Computed values

Task: estimate the DFT (PBEsol) result for the (101) surface of IrCr (P4/mmm, no. 123) (thickness t = 8.6 Å).
Answer: work function 5.21 eV

Task: estimate the GAM result for the (311) surface of WTa (Fd-3m, no. 227) (thickness t = 7.7 Å).
Answer: work function 3.93 eV

Task: estimate the r2SCAN+rVV10 result for the (10-11) surface of Fe6YSi6 (P6/mmm, no. 191) (thickness t = 3.7 Å).
Answer: work function 4.68 eV

Q: What does DFT (r2SCAN) give for the (110) surface of CuPt2Mo (P4/mmm, no. 123) (thickness t = 7.8 Å)?
A: The work function is 4.94 eV.

Q: What does hybrid DFT (HSE06) give for a film, in (110) orientation, of AgAu8 (parent-cubic {100} orientation, thickness of about 12 Å, with replacement of the outermost gold by copper)?
A: The work function is 4.03 eV.

Task: estimate the r2SCAN+SOC result for the (010) surface of Sc3GeTe2 (C2/c) (12.0 Å film).
Answer: work function 3.56 eV

Task: estimate the r2SCAN+D3(BJ) result for a 2D sheet of ReMoS3Te (Pmn2_1, no. 31) (N = 2 layers) (remark: doubtful).
Answer: work function 4.43 eV

Task: estimate the hybrid DFT (HSE06) result for the (11-20) surface of Ti2TaSiC4 (P3m1, no. 156) (thickness t = 6.5 Å).
Answer: work function 3.58 eV

Q: What does DFT (r2SCAN) give for the (110) surface of Zn4AgSr5 (P4/mmm, no. 123) (thickness t = 5.4 Å)?
A: The work function is 2.55 eV.

Q: What does vdW-DF-cx give for the (110) surface of Heusler GaMnCo2 (thickness t = 6.0 Å)?
A: The work function is 4.57 eV.

Task: estimate the HISS result for a 2D sheet of MnTi2Te6 (C2/m, no. 12) (1-layer) (remark: doubtful: this k-mesh is coarse for a metal).
Answer: work function 5.15 eV

Task: estimate the DFT (PBEsol) result for the (11-20) surface of Hf2CBi (P63/mmc) (8.5 Å film).
Answer: work function 4.12 eV

Task: estimate the hybrid DFT (HSE06) result for the (100) surface of Ir2Ca3B (C2/c, no. 15) (thickness t = 13.4 Å).
Answer: work function 2.96 eV

Q: What does DFT-LDA give for the (010) surface of Sn4AgAuNi2 (C2/m, no. 12) (thickness t = 4.1 Å)?
A: The work function is 4.51 eV.

Q: What does DFT (PBEsol) give for the (010) surface of PdGaF6 (P-1) (3.7 Å film)?
A: The work function is 9.30 eV.

Task: estimate the hybrid DFT (HSE06) result for the (010) surface of AgBaF6 (C2/m, no. 12) (thickness t = 11.5 Å) (remark: doubtful).
Answer: work function 8.35 eV

Q: What does DFT-LDA give for a neutral phosphorus antisite on the sulfur site (site 2 of 3) in a sheet of AgP2VS6 (20-atom simulation cell) (remark: not the ground state; doubtful)?
A: The work function is 5.64 eV.

Q: What does vdW-DF give for the (0001) surface of MnSr3N3 (P6_3/m, no. 176) (thickness t = 5.2 Å)?
A: The work function is 1.36 eV.

Q: What does DFT (r2SCAN) give for the (001) surface of RuAs3 (P-1, no. 2) (thickness t = 11.6 Å)?
A: The work function is 4.91 eV.

Q: What does hybrid DFT (HSE06) give for silver substituting for zinc in a sheet of ZnPS3 (1 out of 6)?
A: The work function is 6.26 eV.

Q: What does SOGGA give for the (100) surface of Ni4Ta3 (I4/mmm, no. 139) (thickness t = 4.7 Å)?
A: The work function is 4.17 eV.

Q: What does optPBE-vdW give for the (10-10) surface of Ti3Mo3Ge2Si (P-62m) (12.0 Å film)?
A: The work function is 4.35 eV.

Q: What does DFT (PBEsol) give for the (11-20) surface of RuCaO3 (R-3c, no. 167) (thickness t = 5.5 Å)?
A: The work function is 4.64 eV.

Q: What does DFT (PBEsol) give for the (001) surface of La2NiAgZn (P21/m) (13.8 Å film)?
A: The work function is 3.03 eV.